| compound | symmetry | system | functional | remark | result |
|---|---|---|---|---|---|
| tetragonal Zr2RuHg | P4/mmm | - | PET-MAD-S 1.6 (machine-learned potential) | without LO-TO splitting | top zone-centre optical mode 220 cm^-1 |
| tetragonal ZnGa2SnN4 | I-4 | - | revPBE0 | - | theoretical minimum direct band gap 2.621 eV |
| tetragonal ZnAgVO4 | I-4 | - | hybrid DFT (HSE06) | - | theoretical minimum direct band gap 4.075 eV; hole effective mass (harmonic mean over directions) 1.954 m_0 |
| rhombohedral Ga2Al2BP5 | R3m | - | PET-OMAD-S (machine-learned potential) | - | G_VRH 48.18 GPa; polycrystalline Young's modulus (Hill) 122.5 GPa; stiffness matrix element C11 154.0 GPa; stiffness matrix element C12 57.07 GPa; stiffness matrix element C13 47.85 GPa; stiffness matrix element C33 191.6 GPa |
| cubic PdCu4Sn | F-43m | - | WC | - | theoretical VBM–CBM gap 0.00 eV |
| tetragonal TaIrRhAl | I-4m2 | - | r2SCAN+SOC | - | ΔH_f -0.84 eV per atom |
| tetragonal GaBP2 | P-4m2 | +2.4% biaxial strain in the (110) plane, other dimensions held | DFT-PBEsol | - | total energy per atom referenced to zero strain 14.71 meV/atom; mean in-plane stress σ_∥ (positive = tensile) 6.104 GPa |
| tetragonal Cs2PoBr2Cl4 | I4/mmm | - | HISS | doubtful: it includes the strain energy of another functional's geometry | mixing energy relative to Cs2PoBr6 and Cs2PoCl6 in the Fm-3m structure 2.422 meV/atom |